Simulation summary

According to r²SCAN+rVV10, the short-circuited Ag/PbTiO3/Ag heterostructure (tetragonal P4mm film, all layers (001)-oriented) (16 cation planes, bottom interface TiO2-terminated, top interface PbO-terminated, fcc Ag electrodes taking the film's in-plane lattice constant, abrupt single-domain, final polarization toward the top from spontaneous switching of the opposite starting polarity, planes counted from the bottom) (remark: not checked against measurements; the electrode is strained by up to 5.0%) has a g(EF) for cation layer 13 of 0.0029 per eV per cation, a g(EF) for cation layer 14 of 0.017 per eV per cation, a g(EF) for cation layer 15 of 0.059 per eV per cation and a g(EF) for cation layer 16 of 0.32 per eV per cation.